compound	symmetry	case	functional	remark	result
4H-SiC	P63mc	Mg on Si's site next to Sc on Si's site, 4H polytype, charge 0, spin 3/2, on the hexagonal site of Si and the quasi-cubic site of Si, about Cs symmetry, nucleus: Si with 4 C at 1.82 to 1.88 Å, 3.95 Å from the atom with the most spin, mean of 2 alike	r2SCAN on HSE06 geometries	the ground state is unsure; the isotropic part lacks core polarization	isotropic hyperfine constant a(²⁹Si) 8.29 MHz; ²⁹Si dipolar hyperfine coupling T (A∥ = a_iso + 2T) -0.56 MHz
BN	F-43m	C on B's site next to C on B's site, charge +1, spin 1/2, about Cs symmetry, nucleus: C with 4 N at 1.42 to 1.52 Å, part of the defect, 2.85 Å from the atom with the most spin	HSE	-	principal ¹³C hyperfine coupling constant of smallest magnitude -6.70 MHz; intermediate-magnitude principal value of the ¹³C hyperfine tensor -7.75 MHz; largest-magnitude principal value of the ¹³C hyperfine tensor -9.92 MHz; core polarisation term of the ¹³C isotropic HFCC -0.07 MHz
α-cristobalite SiO2(101) slab with 4.9 single Si–OH groups per square nanometer of surface	-	reaction O-GeCl3* + NH3 → O-GeCl2(NH2)* + HCl (co-reactant's ligand exchange; following O-H* + GeCl4 → O-GeCl3* + HCl; the grafted Ge is bonded to one O of the surface), cell area 1.63 nm²	transition-state theory on rev-vdW-DF2//r2SCAN+rVV10	r2SCAN+rVV10 missed its lab check on barriers; the products lie above the transition state	log10 of the barrier-crossing rate in s⁻¹ per vacant site from the gas phase at 100 °C and 1 Torr 4.1; log10 of the barrier-crossing rate in s⁻¹ per vacant site from the gas phase at 200 °C and 1 Torr 3.4; log10 of the barrier-crossing rate in s⁻¹ per vacant site from the gas phase at 300 °C and 1 Torr 3.0; log10 of the barrier-crossing rate in s⁻¹ per vacant site from the gas phase at 400 °C and 1 Torr 2.7; log10 of the rate constant (s⁻¹) for reaction from the adsorbed state at 100 °C 5.8; log10 of the rate constant (s⁻¹) for reaction from the adsorbed state at 200 °C 7.2
aqueous reaction in which a water molecule cleaves the B-O bond of B(OH)2-OSi(OH)3 (model cluster for borosilicate glass)	-	in neat water with 4 additional explicit waters, associative route	PBE0-D3(BJ)/SMD//B3LYP-D4	this method missed its lab check; the change with temperature is unreliable	log10 of the pseudo-first-order Eyring rate constant per bond in s⁻¹ at 80 °C in pure water 3.8; log10 of the pseudo-first-order Eyring rate constant per bond in s⁻¹ at 160 °C in pure water 3.5